| compound | symmetry | case | method | remark | result |
|---|---|---|---|---|---|
| trigonal intermetallic Co2Ga3 | P-3m1 | neutral Ga interstitial (Ga_i), periodic cell with 30 atoms | TM | - | density of states N(E) averaged over approximately E_F ± 0.4 eV 0.616 states/eV per atom |
| orthorhombic titanium rhodium arsenide (TiRhAs) | Pnma | Ti-site Mn (Mn_Ti), 1/8 substitution | HISS | doubtful: the cells may be in different spin or electronic states, so their differences needn't come from the stated change | density of states N(E) averaged over approximately E_F ± 0.4 eV 0.221 states/eV per atom; spin polarisation in the vicinity of the Fermi level 22.97 %; net magnetic moment of the simulation cell (spin only) 2.998 μ_B |
| trigonal Pt3VSe5Te3 | P3m1 | Te-site S (S_Te) (site 2 of 3), 1/9 substitution | r2SCAN+D3(BJ) | - | density of states N(E) averaged over approximately E_F ± 0.4 eV 0.299 states/eV per atom; spin polarisation in the vicinity of the Fermi level 43.07 %; net magnetic moment of the simulation cell (spin only) 4.575 μ_B; maximum spin magnetic moment on a single atom 1.818 μ_B |
| trigonal intermetallic TaNiGa | P31m | - | SG4 | - | density of states N(E) averaged over approximately E_F ± 0.4 eV 0.575 states/eV per atom |
| hexagonal intermetallic Sc3Rh2In3 | P-62m | Rh-site Ru (Ru_Rh), 1/6 substitution | HSE06 hybrid DFT | - | density of states N(E) averaged over approximately E_F ± 0.4 eV 0.494 states/eV per atom |
| Hf3Zr4N7 | R3 | neutral Zr vacancy (site 1 of 2), 28-atom cell | mBEEF | - | density of states N(E) averaged over approximately E_F ± 0.4 eV 0.237 states/eV per atom |
| trigonal intermetallic Ta2Nb2W7Mo | P3m1 | neutral Nb monovacancy (V_Nb) (14-fold site), periodic cell with 36 atoms | GGA-PBEsol | - | density of states N(E) averaged over approximately E_F ± 0.4 eV 0.564 states/eV per atom |
| tetragonal intermetallic Mg3Zr | P4/mmm | neutral Mg interstitial (Mg_i), periodic cell with 32 atoms | r2SCAN meta-GGA | - | density of states N(E) averaged over approximately E_F ± 0.4 eV 0.532 states/eV per atom |